DFT results

transition-state theory on r2SCAN+rVV10 predicts that the reaction APTES → Si(OEt)2(C3H8N)* + OEt* (APTES = (3-aminopropyl)triethoxysilane) on W(110) (clean surface) (surface cell area 1.13 nm², p = 10 Pa) (remark: this method missed its lab check on sticking probabilities) has a log10 of the rate constant of the reverse reaction in s⁻¹ at 250 °C of 2.2 and a log10 of the reactive sticking coefficient at 250 °C of 0.0.

transition-state theory on optB88-vdW//r2SCAN+rVV10 gives the reaction O-H* + Mo(cht)(CO)3 → O-Mo(CO)3(cht·H)* (Mo(cht)(CO)3 = tricarbonyl(cycloheptatriene)molybdenum) on TiN(111), with a full layer of O in the places of the next N, and H on one O in three (0.93 nm² cell, gas at 10 Pa) (remark: r2SCAN+rVV10 missed its lab check on sticking probabilities; a higher saddle may lie on the way; a lower path may exist; a structure isn't fully relaxed; crowded by its periodic images; with estimated vibrations) a log10 of the rate constant of the reverse reaction in s⁻¹ at 250 °C of 3.1.

transition-state theory on optB88-vdW//r2SCAN+rVV10 predicts that the reaction Mo(MeCp)(CO)2(NO) → O* + C8H7MoNO2* (Mo(MeCp)(CO)2(NO) = dicarbonyl(methylcyclopentadienyl)(nitrosyl)molybdenum) at a full inhibitor layer of acetic acid (bound by AcOH → C2H3O* + O* + ½ H2; 3.9 per nm²) on Mo(110) (clean surface) (surface cell area 1.54 nm², p = 10 Pa) (remark: not checked against measurements; from a constrained structure, not a true saddle; with estimated vibrations) has a log10 of the rate constant of the reverse reaction in s⁻¹ at 250 °C of -9.7 and a log10 of the reactive sticking coefficient at 250 °C of 0.0.

transition-state theory on r2SCAN+rVV10 predicts that the reaction C4H9S* → C4H8 + SH* at a full inhibitor layer of butanethiol (bound by BuSH → C4H9S* + ½ H2; 5.7 per nm²) on Ru(0001) (clean surface) (simulation cell cross-section 1.57 nm²) (remark: this method missed its lab check on layers' densities and losses; a lower path may exist; the product isn't quite the equation's; with estimated vibrations) has a log10 of the rate constant of the reverse reaction in s⁻¹ at 250 °C of 3.4.